Computed values

| Formula | Symmetry | Functional | Result |
|---|---|---|---|
| Ga3PtZr4 | Pmm2, orthorhombic | r2SCAN | imaginary part of the interband dielectric function at 3 eV 12; imaginary part of the interband dielectric function at 5 eV 9.1 |
| KHgTlTe | F-43m | r²SCAN+rVV10 | n-type DOS effective mass 2.1 m0; Nc at 300 K 7.7e+19 cm⁻³; energy separation to the next conduction band 1.27 eV; valence-band hole effective mass 1.1 m0; m*_DOS,h 5.3 m0; effective density of states in the valence band at 300 K 3e+20 cm⁻³ |